Simulation summary

According to r2SCAN meta-GGA, cubic RhTlCs2F6 in Fm-3m, no. 225 has an average volume of cesium atoms by Bader partitioning of 34.7 Å³, an average volume of thallium atoms by Bader partitioning of 25.7 Å³, an average volume of rhodium atoms by Bader partitioning of 11.9 Å³ and an average volume of fluorine atoms by Bader partitioning of 14.9 Å³.
At the r2SCAN meta-GGA level, tetragonal SnMoHf in I4mm, no. 107 shows an average volume of hafnium atoms by Bader partitioning of 15.1 Å³, an average volume of molybdenum atoms by Bader partitioning of 20.8 Å³ and an average volume of tin atoms by Bader partitioning of 21.8 Å³.
According to r2SCAN meta-GGA, tetragonal Zn2AgY5 in I4/mcm, no. 140 has an average volume of yttrium atoms by Bader partitioning of 20.9 Å³, an average volume of silver atoms by Bader partitioning of 41.9 Å³ and an average volume of zinc atoms by Bader partitioning of 30.9 Å³.
According to r2SCAN+U, monoclinic IrNiO4 in P2/c, no. 13 has an average volume of nickel atoms by Bader partitioning of 8.3 Å³, an average volume of iridium atoms by Bader partitioning of 10.8 Å³ and an average volume of oxygen atoms by Bader partitioning of 10.7 Å³.